[HSE06] N on O's site near the interface of amorphous SiO₂ on amorphous InGaZnO₄ (model 2), 1.5 Å deep in a-InGaZnO₄, measured from interface 1 (remark: one site in one model; one charge is only metastable; the glass itself may hold the carrier; the defect moves or rebonds away from this site; a nearby site is lower; a lower state of another sort isn't counted; includes a wider rearrangement of the stack; an unsure charge correction; this method missed its lab check): defect level (+4/+3) above E_V of a-InGaZnO₄ = 3.56 eV
[r2SCAN] Ga_Hf point defect close to the interface of amorphous HfO₂ on amorphous InGaZnO₄, 1.7 Å from interface 2 in a-HfO₂, coordinated by 6 O (remark: one site in one model; a metastable level in HSE06; the same calculation in HSE06 missed its lab check): defect level (0/-1) above E_V of a-InGaZnO₄ = 0.82 eV
[HSE06] Ti_Al point defect close to the interface of amorphous Al₂O₃ on amorphous InGaZnO₄, 1.3 Å deep in a-Al₂O₃, measured from interface 1 (remark: one site in one model; one charge is only metastable; this method missed its lab check): defect level (+1/0) above E_V of a-InGaZnO₄ = 3.10 eV